Computed values

At the G₀W₀@r2SCAN + r2SCAN relaxation energies level, a substitutional Ce impurity (Ce_C) in diamond (carbon) (remark: not converged with the cell's size; less sure for a partly filled d or f shell; the host's gap may be too narrow; not checked against measurements) shows an E(1-/0) - E_VBM of 5.28 eV.
At the G₀W₀@r2SCAN + r2SCAN+rVV10 relaxation energies level, Cu on the As site (Cu_As) in monoclinic As₂Se₃ (arsenic triselenide) in C2/m (on the 4i site with 6 Se neighbours at a mean 2.68 Å) (remark: less sure for a partly filled d or f shell; not converged with the cell's size; not checked against measurements) shows an E(1-/0) - E_VBM of 0.22 eV and an E(2-/1-) - E_VBM of 0.52 eV.
At the G₀W₀@r2SCAN + r2SCAN relaxation energies level, Ir on the Y site (Ir_Y) in bixbyite yttrium oxide (on the 8a site with 6 O neighbours at a mean 2.28 Å) (remark: spin-orbit coupling matters here, and is left out; less sure for a partly filled d or f shell; the host's gap may be too narrow; not converged with the cell's size; not checked against measurements) shows an E(0/1+) - E_VBM of 2.83 eV.
According to rev-vdW-DF2, Ru on W's site beside a vacancy of Se in free-standing monolayer 2H-WSe2 (remark: such values missed their lab check) has an E(0/1+) - E_VBM of 0.00 eV, an E_CBM - E(0/1+) of 1.60 eV, an ε(+1/0) − E_vac of -5.32 eV, an E(1-/0) - E_VBM of 1.49 eV, an E_CBM - E(1-/0) of 0.11 eV and an ε(0/-1) − E_vac of -3.83 eV.
At the DFT-HSE06 level, the complex formed by P on the Si site and the H interstitial (P_Si–Hᵢ) in beta-silicon nitride (net spin 0 μB at charge +2 and 1 μB at charge +1, in a metastable form at charge +2) (remark: it has rearranged away from the named sites; one charge is never the lowest (negative U); the pair isn't bound at some charges) shows an E(1+/2+) - E_VBM of 3.25 eV and an E_CBM - E(1+/2+) of 2.52 eV.
According to DFT-HSE06, Sb on Si's site in α-quartz SiO2 in P3221 (remark: the host's gap may be too narrow; this method missed its lab check) has an E(0/1+) - E_VBM of 3.63 eV, an E_CBM - E(0/1+) of 4.19 eV, an E(1-/0) - E_VBM of 3.96 eV and an E_CBM - E(1-/0) of 3.86 eV.
According to DFT-HSE06, Er on the Hf site (Er_Hf) in m-hafnium oxide (remark: the host's gap may be too narrow; not checked against measurements; 4f levels left out) has an E(1-/1+) - E_VBM of 0.80 eV and an E_CBM - E(1-/1+) of 4.89 eV.
At the DFT-HSE06 level, Co on the Al site (Co_Al) in wurtzite aluminum nitride in P6₃mc (in its lowest form at each charge) (remark: not checked against measurements) shows an E(1-/0) - E_VBM of 2.11 eV, a pressure coefficient of ε(0/-1) − E_V of 15 meV/GPa and a ∂(E_CBM − ε(0/-1))/∂P of 29 meV/GPa.
At the r2SCAN+rVV10 level, Nb on Hf's site beside a vacancy of S in free-standing monolayer 1T-HfS2 (remark: the carrier is lower when delocalised; such values missed their lab check) shows an E(1-/0) - E_VBM of 1.95 eV, an E_CBM - E(1-/0) of -0.32 eV and an ε(0/-1) − E_vac of -4.76 eV.
According to DD-r2SCAN, Fe on Zn's site in wurtzite ZnO in P63mc (in its lowest form at each charge) (remark: not checked against measurements) has an E(0/1+) - E_VBM of 3.03 eV, a pressure coefficient of ε(+1/0) − E_V of -4 meV/GPa and a ∂(E_CBM − ε(+1/0))/∂P of 19 meV/GPa. Experimentally, ZnO (P63mc) has a defect level below the conduction band of 0.2 eV (for Fe, donor, Fe on Zn site, E2 level, apparent energy lowered by electric field, DLTS).
According to r2SCAN with HSE06 band edges + a polaron self-interaction correction, Ca on the In site (Ca_In) in rhombohedral ZnInGaO₄ (indium gallium zinc oxide) in R3m (remark: may be too deep; the host's gap may be too narrow; this method missed its lab check) has an E(1-/0) - E_VBM of 0.65 eV and an E_CBM - E(1-/0) of 2.38 eV.
According to DD-RSH-CAM, Si on Sc's site in ScAl7N8 in Cm (an ordered alloy) (remark: this method missed its lab check) has an E(0/1+) - E_VBM of 5.85 eV and an E_CBM - E(0/1+) of 0.16 eV.